Calculated properties

Task: estimate the MACE-MPA-0 (machine-learned potential) result for HgInSe [P-6m2].
Answer: shear modulus (Hill average) 6.02 GPa, Young's modulus (Hill average) 15.90 GPa, elastic constant C11 35.26 GPa, elastic constant C12 13.49 GPa, elastic constant C13 5.54 GPa and elastic constant C33 20.89 GPa

Task: estimate the PBEsol result for β-NiS.
Answer: density of states within about 0.2 eV of the Fermi level 0.476 states/eV per atom, shear modulus (Hill average) 69.25 GPa, Young's modulus (Hill average) 179.2 GPa, elastic constant C11 248.4 GPa, elastic constant C12 83.88 GPa and elastic constant C13 97.53 GPa

Q: What does PBEsol give for copper selenide (Cu3Se2) [R32, #155] (at the lattice parameters of Pd3Se2)?
A: The calculated band gap is 0.00 eV.

Q: What does HSE06 give for polar orthorhombic HfO2 [Pca2_1, #29] (ε_biax = +1% in the (100) plane)?
A: The calculated band gap is 6.01 eV.
Measurements on unstrained HfO2 (phase not stated) find a band gap of 5.8 eV.

Task: estimate the SCAN result for the Hf-Ag-In compound HfAg2In [F-43m, #216].
Answer: volume 18.9 Å³ per atom

Q: What does LDA give for Bi2Te3-type In2Te3 [R-3m, #166]?
A: The density of states within about 0.2 eV of the Fermi level is 0.335 states/eV per atom.

Task: estimate the PBEsol result for As3 Sc4 Se1 [Cmmm, #65].
Answer: formation energy -1.53 eV per atom

Task: estimate the r²SCAN+D3(BJ)-ATM result for Bi3 O2 Sb1 Te4 [Cm, #8].
Answer: electron effective mass 0.21 electron masses

Task: estimate the HSE06+D3 result for tin hydride (SnH4) [C2/c, #15] (at 1 GPa).
Answer: volume 13.7 Å³ per atom

Task: estimate the AM05 result for F2 K3 N4 Rb1 [Cm, #8] (remark: doubtful: it includes the strain energy of another functional's geometry).
Answer: energy of mixing from K2N2F and Rb2N2F in the C2/m structure 3.1 meV/atom

Q: What does PET-MAD-S 1.6+D3(BJ) (machine-learned potential) give for Ag2SnGeBr6 [R3] (-4.5% uniaxial strain along [0001])?
A: The volume is 30.4 Å³ per atom.

Q: What does LDA give for barium magnesium sulfide (BaMgS2) [Cmcm, #63]?
A: The electron effective mass is 0.44 electron masses.

Task: estimate the PET-OMat-S+D3(BJ) (machine-learned potential) result for Al1 Li2 S3 Se1 Y1 [Pm, #6].
Answer: lowest optical phonon at the zone centre (negative if imaginary) 81.58 cm⁻¹

Task: estimate the HSE12s result for the Mo-Ru-Al compound MoRu3Al2 [P4/mmm, #123].
Answer: elastic constant C33 442.8 GPa, elastic constant C44 129.0 GPa, Poisson's ratio (Hill average) 0.294, longitudinal speed of sound in a polycrystal 6.685 km/s, transverse speed of sound in a polycrystal 3.612 km/s and elastic Debye temperature 504.2 K

Q: What does PBEsol give for Al1 B4 N3 P2 [Imm2, #44]?
A: The electron effective mass is 0.36 electron masses.

Q: What does MACE-MPA-0 (machine-learned potential) give for the Mg-Zr-Rh compound Mg3ZrRh4 [P4/mmm, #123]?
A: The bulk modulus is 130 GPa.

Task: estimate the BEEF-vdW result for Cl1 N3 Sr1 [P2_1/m, #11].
Answer: volume 18.1 Å³ per atom

Q: What does PBEsol give for the La-Hg-Al compound LaHg3Al [I4mm, #107]?
A: The density of states within about 0.2 eV of the Fermi level is 0.423 states/eV per atom, the shear modulus (Hill average) is 26.33 GPa, the Young's modulus (Hill average) is 70.79 GPa, the elastic constant C11 is 103.9 GPa, the elastic constant C12 is 51.23 GPa and the elastic constant C13 is 67.15 GPa.

Task: estimate the PET-OMat-S (machine-learned potential) result for mercury magnesium zinc selenide (Hg3Mg2Zn2Se7) [P1, #1].
Answer: formation energy -0.63 eV per atom

Task: estimate the HSE06+BSE result for rubidium yttrium silver sulfide (RbY2AgS4) [P-6m2, #187].
Answer: refractive index at 589 nm with excitons 2.562

Task: estimate the LDA result for barium manganese antimonide (BaMnSb) [P4/nmm, #129] (remark: not the ground state; doubtful: it includes the strain energy of another functional's geometry).
Answer: formation energy -0.25 eV per atom

Q: What does PBEsol give for strontium calcium gold arsenide (SrCaAuAs) [F-43m, #216] (remark: without LO-TO splitting)?
A: The highest zone-center phonon is 161 cm⁻¹.

Q: What does r2SCAN give for Ba2SSe [R-3m] (-2.4% uniaxial strain along [0001])?
A: The energy relative to the unstrained cell is 2.931 meV/atom and the uniaxial stress, positive in tension is -1.051 GPa.

Q: What does PBEsol give for Cd2 Ge1 P4 Sn1 [I-4, #82] (ε_biax = +1.2% in the (100) plane) (remark: without LO-TO splitting)?
A: The highest zone-center phonon is 355 cm⁻¹.